When aqueous F⁻/NH<sub>4</sub>⁺ cleavage of the Ge–Ge bond in GeH(GeH<sub>3</sub>)<sub>2</sub>–GeH<sub>3</sub>, a cluster model for germanium (3 further explicit waters, etchant at 1 mol/L, its parts already together, an alternative to the lowest path found, direct path with no adduct) is calculated with LC-ωPBE-D3(BJ)/SMD//B3LYP-D4 (remark: this method missed its lab check; a structure keeps a stray imaginary mode; ωB97M-V's barriers for Ge and SiGe are far above those from measured etch rates), the Gibbs energy barrier at 25 °C (largest rise from the reactants or any minimum reached first) is 173.9 kJ/mol.